Calculated properties

Li16Mn7SiTe8O48 (R3, rhombohedral); r2SCAN+U; calculated band gap 1.85 eV
BaNpO4 (1 2 0) surface (Pbcm, orthorhombic); r2SCAN meta-GGA; surface energy 0.84 J/m²